Calculated properties

HSE06 hybrid DFT gives orthorhombic Co2 O5 Sr2 (Ima2) a theoretical lowest direct bandgap of 2.71 eV.